Calculations on V3Al (110) in #221 with DFT-r2SCAN yield a surface energy of 2.4 J/m².

With r2SCAN+rVV10, we obtain for Heusler YPd2Sb (110) a surface energy of 1.2 J/m².

With DFT-r2SCAN, we obtain for Ca2TiO4 (210) in #227 a surface energy of 1.1 J/m².

With DFT-r2SCAN, we obtain for ZrPd2Cd (111) in #225 a surface energy of 1.6 J/m².

Calculations on MgZn2-type ThTc2 (10-10) with DFT-r2SCAN yield a surface energy of 1.9 J/m².

With DFT-PBE, we obtain for zinc-blende HgS (100) a surface energy of 0.1 J/m².

Calculations on L12 Mg3In (110) in #221 with DFT-r2SCAN yield a surface energy of 0.7 J/m².

Calculations on the (331) surface of ScRh2Sn in Fm-3m with DFT-r2SCAN yield a surface energy of 1.4 J/m².

Calculations on cubic PbTiO3 (100) in #221 with DFT-r2SCAN yield a surface energy of 0.8 J/m².

Calculations on Sr2TiO4 (103) in #14 with DFT-r2SCAN yield a surface energy of 0.8 J/m².

Calculations on CsCl-type ReAl (110) with DFT-r2SCAN (remark: perhaps lowered by a distortion) yield a surface energy of 1.9 J/m².

Calculations on the (111) surface of antiperovskite Mn3ZnN in Pm-3m with DFT-r2SCAN yield a surface energy of 1.7 J/m².

Calculations on ZrNbP (10-13) in #186 with DFT-r2SCAN yield a surface energy of 1.8 J/m².

With DFT-r2SCAN, we obtain for the (111) surface of Y2RhPd in Fm-3m a surface energy of 1.3 J/m².

Calculations on the (100) surface of Mn2Co2N in P4/mmm with DFT-r2SCAN yield a surface energy of 1.7 J/m².

With DFT-r2SCAN, we obtain for the (100) surface of W3Tc in Pm-3n a surface energy of 3.4 J/m².

With DFT-r2SCAN, we obtain for Pa2Ru3Os3B4 (10-10) in #191 a surface energy of 2.5 J/m².

With DFT-r2SCAN, we obtain for the (01-11) surface of MgAl2Ge2 in P-3m1 a surface energy of 0.6 J/m².

With DFT-r2SCAN, we obtain for D022 VAl3 (112) in #139 a surface energy of 1.7 J/m².

With DFT-r2SCAN, we obtain for YHf4C5 (310) in #87 a surface energy of 1.6 J/m².

With r2SCAN+rVV10, we obtain for β-Ni3Sb (110) in #225 (NM calculation) a surface energy of 1.6 J/m².

With DFT-r2SCAN, we obtain for LuOs2 (100) in #227 a surface energy of 2.5 J/m².